DFT results

DFT (r2SCAN) run on monoclinic Ru₄C (space group P2/m) finished: ΔHf = 0.08 eV atom⁻¹